Sr2MgGa3Al4 [C222], Si_Ga center (5-fold site), 1 of 9 replaced / HSE06 / ΔE_sub 0.4 eV
MoOBr4 [I4], Cl substituting for O, 1 in 5 / r2SCAN+rVV10 / ΔE_sub 2.1 eV
B4P2AsSb [P-4m2], Te_As center, 1 of 8 replaced / PET-OMat-S (machine-learned potential) / ΔE_sub 1.8 eV
thortveitite-type In2Ge2O7 [C2/m], Zr substituting for In, 1 in 6 / r2SCAN (remark: doubtful) / ΔE_sub -4.0 eV
SrNi2Si2N [I4/mmm], La_Sr center, 1 of 5 replaced / HSE06 / ΔE_sub -1.1 eV
L12 Ag3In, Al_Ag center, 1 of 24 replaced / PBEsol (remark: doubtful) / ΔE_sub 0.0 eV
Au5Ag4 [I4/mmm], Ga_Au center (next to 4 Ag and 8 Au), 1 of 15 replaced / HSE06 (remark: doubtful: it includes the strain energy of another functional's geometry) / ΔE_sub -0.1 eV
Ni3Ti-type TiPd3, Re_Ti center (site 2 of 2), 1 of 12 replaced / PBEsol / ΔE_sub 4.1 eV
r-TiAl2, W_Al center (next to 8 Al and 4 Ti), 1 of 16 replaced / PBEsol / ΔE_sub 1.0 eV
PbBiO2Cl [P21/m], Ge_Bi center, 1 of 8 replaced / r2SCAN+rVV10 / ΔE_sub 0.9 eV
Ta3W3Mo [R3m], Cr_Mo center, 1 of 4 replaced / MACE-MPA-0 (machine-learned potential) / ΔE_sub 0.6 eV
MoB3 [R-3m], C_B center, 1 of 24 replaced / HSE06 / ΔE_sub 1.2 eV
BiNbO4 [P-1], Sb substituting for Bi (6-fold site), 1 in 4 / HSE06 / ΔE_sub 0.1 eV
Pb3Sn2S3Se2 [Cm], As_Se center (next to 6 Pb), 1 of 6 replaced / PBEsol / ΔE_sub 1.4 eV
CaTl2O4 [Cmcm], In_Tl center, 1 of 12 replaced / HSE06 / ΔE_sub -2.6 eV
Bi2O2Te [I4/mmm], Y substituting for Bi, 1 in 10 / PBEsol / ΔE_sub -5.1 eV
Ba3ZrRu2O9 [P63/mmc], Bi substituting for Ru, 1 in 4 / PBEsol / ΔE_sub 1.3 eV
V5B2Ge [Fmmm], Ga substituting for Ge, 1 in 4 / r2SCAN / ΔE_sub 1.0 eV
NaC2O2 [P21/c], Ca_Na center, 1 of 8 replaced / vdW-DF-cx (remark: doubtful: it includes the strain energy of another functional's geometry) / ΔE_sub -1.0 eV
wolframite-type MgWO4 [P2/c], Bi_W center, 1 of 8 replaced / HSE06 / ΔE_sub 8.9 eV
Cu2MnSiSe4 [I-42m], Sb_Si center, 1 of 4 replaced / PET-OMat-S (machine-learned potential) / ΔE_sub 1.1 eV
Ta3In [Pm-3n], Ag_In center, 1 of 8 replaced / HSE06 / ΔE_sub 0.9 eV
MgSiO3 post-perovskite [Cmcm], C substituting for O (site 2 of 2), 1 in 36 / r2SCAN / ΔE_sub 8.4 eV
MgLa4Zn [P4/mmm], Sn_Mg center, 1 of 4 replaced / HSE06 / ΔE_sub -1.3 eV